Computed values

Calculations on an F atom (bonded to Xe, and to Ti of the surface) of intact adsorbed XeF2 on bare TiO$_{2}$ anatase (101) surface (adsorbed at an areal density of 0.86/nm²) with PBEsol ΔSCF on r2SCAN+rVV10 geometries (remark: its lab check passed, but had no case like this; at best metastable, as a reacted form is lower; less sure, as electrons probably drifted into a level that the hole pulls down) yield a F 1s BE (vs. E$_{vac}$ of the adsorbate-free surface, one-point calibration to experiment) of 691.04 eV.
Calculations on the reaction H$_{2}$O* → OH* + H* on Rh(111) precovered with 1.3 hfac per nm² (1.57 nm² cell, hfac: hexafluoroacetylacetonate) with r2SCAN+rVV10//rev-vdW-DF2 (remark: not checked against measurements; the slab's lower magnetic state isn't used) yield a ΔE of reaction with adsorbates at infinite separation of 0.31 eV.
Calculations on the reaction Co(iPr-amd)2* → Co(CH3CH(CH3)NC(CH3)NC(CH3)CH3)(iPr-amd)* + H* on Co/Si-terminated CoSi(100) precovered with 10.2 H per nm² (1.56 nm² cell, iPr-amd: N,N'-diisopropylacetamidinate) with harmonic transition-state theory on optB88-vdW//rev-vdW-DF2 (remark: the same calculation in rev-vdW-DF2 missed its lab check on clean surfaces' barriers; close to its periodic image, so may depend on the cell's size; the barrier may be far too high, as the path may not begin at the reactant's lowest pose; may be too fast, as any rise to the separated fragments isn't counted) yield a 200 °C forward rate constant, log10(k/s⁻¹) of 5.2, a 300 °C forward rate constant, log10(k/s⁻¹) of 6.5 and a 400 °C forward rate constant, log10(k/s⁻¹) of 7.5.
With PBE0-D3(BJ)//ωB97X-D3(BJ), we obtain for the gas-phase dissociation Hf(NMe2)3(OSiH3) → Hf(NMe2)3 + SiH3O (remark: not checked against measurements) a dissociation energy at 0 K of 5.98 eV.
Calculations on a substitutional platinum impurity at the zirconium site in m-ZrO$_{2}$ (charge -1, spin 1/2, about C1 symmetry, nucleus: O with 1 Pt at 2.12 Å and 3 Zr at 2.16 to 2.31 Å, 2.12 Å from the atom with the most spin) with hybrid DFT (HSE06) (remark: this charge is never the stable one) yield a principal component of A(¹⁷O) with the smallest absolute value of -5.39 MHz, a ¹⁷O A-tensor eigenvalue of intermediate magnitude of -5.45 MHz, a principal component of A(¹⁷O) with the largest absolute value of -12.6 MHz and a core-polarization contribution to the ¹⁷O isotropic hyperfine coupling constant of 1.31 MHz.
With r2SCAN+rVV10, we obtain for the reaction Si-O + H2S → Si-SH + H-O of one molecule with one Si-O bond in carbon-bridged OSG (SiCOH) with bridging CH$_{2}$:O = 1:3 (model Si$_{32}$C$_{16}$O$_{48}$H$_{32}$) (at a representative 1.63 Å Si–O bond, attacked Si coordinated by 4 O, leaving O by 2 Si, Si–O–Si angle 144°, before adsorption of the molecule) (remark: the glass is a bond-switching model) a Bader atomic charge Q of the attacked silicon centre of 3.28 e and a Bader charge of the leaving oxygen of -1.64 e.
With r2SCAN-D4/SMD//B3LYP-D4, we obtain for the aqueous cleavage of the Al-As bond of AlCl2(H2O)-AsH2 (a cluster model of AlAs) by OH⁻ (3 further explicit waters, etchant at 1 mol/L, hydrolysis) (remark: this method missed its lab check; includes the metal's uptake of water; the metal may hold too few waters) a reactant-complex free energy at 25 °C, referenced to the free reactants of -75.4 kJ/mol, a ΔG$_{TS1}$ vs. separate reactants (Al-As breaking, 25 °C) of -40.6 kJ/mol, an intermediate Gibbs energy measured from the separated reactants, with the bond broken and no new group other than water on the metal, 25 °C of -75.1 kJ/mol and a Gibbs free energy change from the separated reactants to the product complex at 25 °C of -149.1 kJ/mol.
With hybrid DFT (HSE06), we obtain for an In vacancy with added H near the interface of amorphous HfO2 on amorphous In2O3 (3.0 Å into the amorphous In2O3 from interface 1) (remark: one site in one model; a metastable level; the glass itself may hold the carrier; includes a wider rearrangement of the stack; its depth differs with its charge; this method missed its lab check) a (+1/0) charge transition level above the VBM of amorphous In$_{2}$O$_{3}$ of 0.55 eV.
Calculations on oxidative attack of aqueous HO$_{2}$⁻ on the Si–H bond of SiH(OH)$_{2}$-H (3 more waters included explicitly, 1 mol dm⁻³ etchant, oxidation proceeds stepwise) with ωB97M-V/SMD//B3LYP-D4 (remark: this method missed its lab check; probably too high, as this functional overestimates saddles with a long O-O bond) yield a gas-phase electronic component of the free-energy barrier at 25 °C of 65.7 kJ/mol, an implicit solvation term in ΔG‡ (25 °C) of -3.2 kJ/mol, a ZPE part of the Gibbs barrier (25 °C) of -3.2 kJ/mol, a thermal correction to ΔH‡ at 25 °C (ZPE not included) of -2.7 kJ/mol and a -TΔS term in the Gibbs free energy barrier at 25 °C of 8.5 kJ/mol.
Calculations on the reaction of SiH(CH$_{3}$)$_{2}$(OSiH$_{3}$) with H$_{2}$O in water to give SiH(OH)(CH$_{3}$)$_{2}$ and SiH$_{3}$(OH) (un-ionized molecules at 1 M in pure water, without explicit solvation) with r2SCAN-D4/SMD//B3LYP-D4 (remark: checked against only a few measurements) yield a ΔG of reaction (25 °C) of 6.0 kJ/mol.
Calculations on gaseous Ta(NtBu)(NH2) (name: amido(tert-butylimido)tantalum) with CCSD(T)//ωB97X-D3(BJ) (remark: not checked against measurements; spin-contaminated) yield a vertical ionization potential of 6.49 eV, an AIE of 6.43 eV, an EA (vertical) of 0.49 eV and an adiabatic electron affinity EA_ad of 0.76 eV.
Calculations on Nb_ad on free-standing ML 2H-WS$_{2}$ with dielectric-dependent range-separated hybrid r2SCAN (remark: the same atoms are lower as another defect; such values missed their lab check) yield a (0/+) charge transition level above the VBM of 1.46 eV, a (0/+) charge transition level below the CBM of 1.47 eV and a vacuum-referenced (+1/0) charge transition level of -4.97 eV.
Calculations on NbF5 adsorbed on Si-terminated NbSi2(10-12) precovered with 6.5 CH3 per nm² (1.53 nm² cell) with rev-vdW-DF2 (remark: this method missed its lab check on clean surfaces; the surface itself rearranges; an adsorbed state may be short-lived; may include a further rebuilding of the surface) yield an adsorption energy ΔE$_{ads}$ (exothermic negative) of -0.45 eV.
Calculations on a Ga atom (bonded to 4 O; 3.91 Å from the defect) at interstitial H (charge -1; as a hydroxyl; nearest metals In at 2.4 Å, Ga at 2.5 Å, Ga at 2.7 Å, In at 2.8 Å and In at 2.8 Å) in amorphous In-Ga-Zn oxide (In:Ga:Zn = 1:4:1) with LAK on r2SCAN geometries (remark: such values missed their lab check; a learned potential made the glass; metals trap two of the electrons, and in HSE06 such forms are almost never as stable as charge +1; includes a lasting rearrangement of the glass) yield a nuclear quadrupole coupling constant C_Q of ⁷¹Ga of 22.0 MHz.
With PBEsol ΔSCF on r2SCAN+rVV10 geometries, we obtain for a surface Si atom (bonded to 3 O, and to O of the adsorbate; 1.6 Å below the adsorbate-free surface's top heavy atom) beside reacted CO (turned into CH2NO (with NH2 from the slab, on Si)) on α-cristobalite-type SiO$_{2}$(101) with a surface NH$_{2}$ concentration of 4.9 × 10¹⁸ m⁻² (adsorbed at an areal density of 0.61/nm²) (remark: its lab check passed, but had no case like this; one of several forms of this termination; the surface is metastable, as it has a lower form; other products may be lower) a Si 2p3/2 BE (vs. E$_{vac}$ of the adsorbate-free surface, one-point calibration to experiment) of 107.09 eV and a ΔE$_{B}$(Si 2p3/2) relative to the substrate line of 0.29 eV.
Calculations on the gallium-beryllium pair (Ga$_\text{As}$–Be$_\text{Ga}$) in GaAs (charge +1, atom: Be with 3 As at 2.21 to 2.22 Å and 1 Ga at 2.79 Å, part of the defect) with r2SCAN ΔSCF (remark: such values missed their lab check, which had only other elements; the ground state's spin is unsure; one k-point can split like atoms by about 0.3 eV) yield a Be 1s XPS chemical shift vs. Be on the Ga site (q = -1) of 0.65 eV.